First-principles data

According to PET-OMat-S (machine-learned potential), CaAlNi4 (space group F-43m) (on the lattice of CaMgNi4) (remark: without LO-TO splitting) has a top zone-centre optical mode of 293 cm^-1.
According to PBEsol, La3CoSb (space group #221) (remark: without LO-TO splitting) has a top zone-centre optical mode of 142 cm^-1.
At the PBEsol level, tetragonal SrHfO3 (biaxially strained by +1.5% in the (100) plane) (remark: without LO-TO splitting) shows a top zone-centre optical mode of 793 cm^-1.
At the LDA level, Pt2Si (space group I4/mmm) (remark: without LO-TO splitting) shows a top zone-centre optical mode of 348 cm^-1.